Calculated properties

Sc2HfVO in P4/mmm, #123, in the unit cell of Sc2HfNbO / AM05 / magnetic moment: 0.24 μB per atom
MnBeGeSiAs4 in I-4 / LAK / largest spin moment on one atom: 4.257 μB